First-principles data

Li6Ac2O7 (space group P-1, #2) | r2SCAN | electron effective mass along a direction 12° from [11−1]: 0.80 m0 | electron effective mass along a direction 12° from [011]: 1.6 m0 | electron effective mass along a direction 16° from [1−11]: 5.8 m0
UPbTlCl6 (space group P-31c, #163) | r²SCAN+U | ab-plane effective electron mass: 2.1 m0 | electron mass parallel to the c-axis: 3.0 m0
Na2CaC2O6 (space group R-3, #148) | r2SCAN | ab-plane effective electron mass: 0.95 m0 | electron mass parallel to the c-axis: 4.6 m0
C10H16N2O9S3 (space group P-1) | r²SCAN+rVV10 | electron effective mass along a direction 2° from [01−1]: 6.6 m0 | me* (9° from a*): 48 m0
Dy2SiAt2 (space group R-3m, #166) | r²SCAN+rVV10 | ab-plane effective electron mass: 0.21 m0 | electron mass parallel to the c-axis: 5.5 m0
LaAtBr2 (space group P21/m, #11) | r²SCAN+rVV10 | electron effective mass along a direction 14° from [101]: 20 m0 | electron effective mass along a direction 10° from [10−1]: 24 m0 | electron effective mass along [010]: 44 m0
RbCeScCl6 (space group C2/c) | r²SCAN+U | electron mass parallel to the a-axis: 17 m0 | electron effective mass along [010]: 36 m0
Co2Na4Rb2O5 (space group P42/mnm, #136) | r²SCAN+U | ab-plane effective electron mass: 0.66 m0 | electron mass parallel to the c-axis: 0.65 m0
Ag3TlLi2Br6 (space group C2/m, #12) | r²SCAN+rVV10 | me* (10° from a*): 0.48 m0 | electron effective mass along a direction 10° from [001]: 0.63 m0 | electron effective mass along [010]: 0.81 m0
DyLa2Tl3Se6 (space group C2/m, #12) | r²SCAN+rVV10 | electron effective mass along a direction 8° from [100]: 0.63 m0 | electron effective mass along [010]: 1.0 m0 | electron mass 8° off the ab-plane normal: 2.3 m0
BeIrKH6 (space group P312, #149) | r2SCAN | ab-plane effective electron mass: 0.72 m0 | electron mass parallel to the c-axis: 1.4 m0
Rb2CuBr3 (space group Pnma) | r²SCAN+rVV10 | electron effective mass along [010]: 0.29 m0 | electron mass parallel to the c-axis: 0.40 m0 | electron mass parallel to the a-axis: 0.42 m0
Sr3CaHf4O12 (space group Pm) | r2SCAN | conduction-band effective mass along the [10−1] axis: 0.53 m0 | electron effective mass along [010]: 0.55 m0 | conduction-band effective mass along the [101] axis: 2.3 m0
BiSrBSe4 (space group C2/m, #12) | r²SCAN+rVV10 | electron effective mass along [010]: 0.20 m0 | electron effective mass along a direction 6° from [100]: 3.3 m0 | electron mass 6° off the ab-plane normal: 5.0 m0
Cs4PdP2S8 (space group P-1) | r²SCAN+rVV10 | electron effective mass along a direction 2° from [10−1]: 1.4 m0 | electron effective mass along a direction 20° from [101]: 25 m0
Hf2Ba3Se7 (space group I4/mmm, #139) | r²SCAN+rVV10 | ab-plane effective electron mass: 0.17 m0
Ba3YGa2O8 (space group C2/m) | r2SCAN | electron effective mass along a direction 13° from [101]: 1.6 m0 | electron effective mass along [010]: 6.3 m0 | electron effective mass along a direction 21° from [001]: 9.8 m0
ordered CrSeI0.5Cl0.5 (space group Pmm2, #25) | r²SCAN+rVV10 | electron effective mass along [010]: 0.21 m0 | electron mass parallel to the a-axis: 8.9 m0 | electron mass parallel to the c-axis: 15 m0
HgIn2Se4 (space group I-4) | r²SCAN+rVV10 | ab-plane effective electron mass: 0.11 m0 | electron mass parallel to the c-axis: 0.16 m0
EuRb2Br4 (space group Pbam, #55) | r²SCAN+rVV10 | electron mass parallel to the c-axis: 0.34 m0 | electron mass parallel to the a-axis: 0.46 m0 | electron effective mass along [010]: 0.50 m0
CsTiO(AsO4) (space group Pna21) | r2SCAN | electron mass parallel to the c-axis: 2.9 m0 | electron effective mass along [010]: 8.5 m0 | electron mass parallel to the a-axis: 22 m0
SrLi2K2F7 (space group C2/m, #12) | r2SCAN | electron effective mass along a direction 19° from [001]: 20 m0 | electron effective mass along [010]: 25 m0
CuCe2BaSe5 (space group I4/mcm, #140) | r²SCAN+rVV10 | ab-plane effective electron mass: 12 m0 | electron mass parallel to the c-axis: 16 m0
Sr2NiWO6 (space group I4/m) | r²SCAN+U | ab-plane effective electron mass: 2.8 m0 | electron mass parallel to the c-axis: 3.8 m0